Simulation summary

r2SCAN ΔSCF on r2SCAN+rVV10 geometries predicts that a Cl atom (bonded to Mo; one of 2 alike) of intact adsorbed MoOCl4 on clean (101) face of TiO<sub>2</sub> in the anatase structure (surface concentration Γ = 0.86 nm⁻²) (remark: not checked against measurements; partly dissociated, with a bond stretched by over 18%; at best metastable, as a reacted form is lower) has an initial-state term of ΔE<sub>B</sub>(Cl 2p3/2) relative to Cl attached to Mo in MoOCl<sub>4</sub> gas of -0.49 eV.

HSE gives cadmium at a substitutional site in diamond-cubic Ge (at the measured lattice, charge -1, spin 1/2, about Cs symmetry, nucleus: Ge with 3 Ge at 2.41 to 2.45 Å and 1 Cd at 2.52 Å, 4.12 Å from the atom with the most spin, mean of 2 alike) (remark: probably depends on the cell's size; sensitive to the k-mesh) a site spin magnetisation (Voronoi-cell integration) of 0.042 electrons, a N<sub>s</sub>↑ − N<sub>s</sub>↓ in the atom's PAW sphere of 0.002 electrons, a p contribution to the site's PAW-sphere spin magnetisation of 0.023 electrons and an atomic d spin population ρ<sub>d</sub> (PAW sphere) of 0.001 electrons.

transition-state theory on rev-vdW-DF2//r2SCAN+rVV10 predicts that the reaction O-H* + GeH4 → O-GeH3* + H2 (first ligand exchange) on hydroxylated α-Al<sub>2</sub>O<sub>3</sub>(0001) with 15.3 bridging OH per nm² (simulation box cross-sectional area: 1.37 nm2) (remark: r2SCAN+rVV10 missed its lab check on barriers) has a log10(k<sub>f</sub>/s⁻¹) at 300 °C starting from the adsorbed pre-reaction complex of -6.1 and a log10(k<sub>f</sub>/s⁻¹) at 400 °C starting from the adsorbed pre-reaction complex of -3.6.

optB88-vdW//rev-vdW-DF2 gives the reaction cyclo[CH(SiCl2)CHCHCHCH]* → cyclo[CH(SiCl)CHCHCHCH]* + Cl* on Si/Ti-terminated Ti5Si3(0001) (remark: the same calculation in rev-vdW-DF2 missed its lab check; the program warned about an electronic state; the path may rise further; only an estimate, as no saddle converged; the top lies below the separated reactants or products) an energy barrier for the surface reaction from the adsorbed initial state of -0.15 eV.